{"formula": "reaction Sc(Me-amd)(Cp)* → Sc(Me-amd)* + (Cp)* on Al/Sc-terminated Al3Sc(111)", "case": "Me-amd: N,N'-dimethylacetamidinate", "xc": "rev-vdW-DF2", "remark": "DFT didn't follow the whole path", "Sc-C distance in the transition state (breaking bond) [Å]": 4.20, "magnitude of the transition state's imaginary frequency (rigid slab) [cm-1]": 40, "net Bader charge on the adsorbate in the transition state [e]": 0.20, "zero-point correction to the forward barrier [eV]": -0.02}